Simulation summary

At the DFT-r2SCAN level, NiCa2H5 (Pmn2_1) shows a magnetic moment per atom of 0.00 μB per atom. According to DFT-r2SCAN, Nb3ScO6 (P6_322) has a magnetic moment per atom of 0.00 μB per atom. According to DFT-r2SCAN, Ta2CuSnAs4 (I-42m) has a magnetic moment per atom of 0.00 μB per atom. At the r2SCAN+rVV10 level, ScLaSbF (I4/mmm) (remark: the magnetic order is undecided) shows a magnetic moment per atom of 0.15 μB per atom. According to DFT-PBE, W2Hf3Si3 (P6_3/mcm) has a magnetic moment per atom of 0.00 μB per atom. According to DFT-PBEsol, Sr2YTaO6 (P21/c) has a magnetic moment per atom of 0.00 μB per atom. At the r2SCAN+rVV10 level, Ga2Si4O11 (P-1) shows a magnetic moment per atom of 0.00 μB per atom. At the DFT-r2SCAN level, Pd4Hf3 (R-3) shows a magnetic moment per atom of 0.00 μB per atom. At the r2SCAN+U level, CoLiGeO4 (P4_122) shows a magnetic moment per atom of 0.00 μB per atom. At the DFT-r2SCAN level, Mg2Ru5Sn2Sb (Cm) shows a magnetic moment per atom of 0.00 μB per atom. According to DFT-r2SCAN, BaTh2S5 (I4/mcm) has a magnetic moment per atom of 0.00 μB per atom. According to DFT-r2SCAN, Y2Co3Ru3B4 (P2/m) has a magnetic moment per atom of 0.08 μB per atom. According to DFT-r2SCAN, OsSi4As3P (P1) has a magnetic moment per atom of 0.00 μB per atom. According to r2SCAN+U, Li3Ni3TiO8 (C2/m) has a magnetic moment per atom of 0.20 μB per atom. At the DFT-r2SCAN level, NbSc2C2 (P-3m1) shows a magnetic moment per atom of 0.00 μB per atom. At the r2SCAN+rVV10 level, GdNaRb2F6 (I4/m) (remark: the magnetic order is undecided) shows a magnetic moment per atom of 0.70 μB per atom.